La2Ni4AgP3 [P-4m2], La_Ni^0 (site 1 of 3), calculated in a cell of 30 atoms by PBEsol → density of states within about 0.4 eV of the Fermi energy 0.485 states/eV per atom
Ir5RhAl6 [Cmmm], N_i^0, calculated in a cell of 36 atoms by optB88-vdW → density of states within about 0.4 eV of the Fermi energy 0.277 states/eV per atom
Sr2Pd4InAs3 [C222], Na_Sr, on 1 of 6 sublattice sites by HSE06 → density of states within about 0.4 eV of the Fermi energy 0.417 states/eV per atom
Ti2C [I41/amd], Ta substituting for Ti, 1 in 16 by LDA → density of states within about 0.4 eV of the Fermi energy 0.549 states/eV per atom
Co3Ni5 [Pmm2], neutral Co-on-Ni antisite (site 5 of 5), 32-atom cell by r²SCAN+rVV10 → density of states within about 0.4 eV of the Fermi energy 1.026 states/eV per atom, spin polarisation in the vicinity of the Fermi level -73.81 %, total spin magnetic moment of the cell 38 μB, maximum local spin moment 1.974 μB
HfNbMnCo [F-43m], Vac_Mn^0, calculated in a cell of 32 atoms by TM → density of states within about 0.4 eV of the Fermi energy 0.624 states/eV per atom, spin polarisation in the vicinity of the Fermi level 43.83 %, total spin magnetic moment of the cell 7.736 μB, maximum local spin moment 1.241 μB
Ti8Mo4Ni3Rh [Pm-3m] by r²SCAN → density of states within about 0.4 eV of the Fermi energy 0.562 states/eV per atom, ΔH_mix relative to Ti2MoNi (Fm-3m) and Ti2MoRh (Fm-3m) -4.491 meV atom⁻¹
ScZrRuGa [P4mm], Cd_Sc, on 1 of 8 sublattice sites by r²SCAN+SOC → density of states within about 0.4 eV of the Fermi energy 0.344 states/eV per atom
Sr2MgIr4Ge3 [P-4m2], C_i^0, calculated in a cell of 30 atoms by PBEsol → density of states within about 0.4 eV of the Fermi energy 0.393 states/eV per atom
BaAgCuSb2 [P4/nmm], Vac_Sb^0 (4-fold site), calculated in a cell of 30 atoms by r²SCAN → density of states within about 0.4 eV of the Fermi energy 0.319 states/eV per atom
MgSc4In3 [Pmma], Vac_In^0 (site 3 of 3), calculated in a cell of 32 atoms by HSE06 → density of states within about 0.4 eV of the Fermi energy 0.608 states/eV per atom
Mn8Ge [I4/mmm] by vdW-DF2 → density of states within about 0.4 eV of the Fermi energy 1.418 states/eV per atom
cubic Laves phase TiCo2 by LDA+SOC → density of states within about 0.4 eV of the Fermi energy 1.427 states/eV per atom
Pd15CuIn4 [P4/mmm], Vac_In^0 (site 2 of 2), calculated in a cell of 40 atoms by PBEsol → density of states within about 0.4 eV of the Fermi energy 0.886 states/eV per atom
ordered YCu2Ga0.5Al1.5 [P-4m2], Ga_Y^0, calculated in a cell of 30 atoms by PBEsol → density of states within about 0.4 eV of the Fermi energy 0.447 states/eV per atom
Mg4Au3Ga [P4/mmm], Si_Ga, on 1 of 4 sublattice sites by BEEF-vdW → density of states within about 0.4 eV of the Fermi energy 0.312 states/eV per atom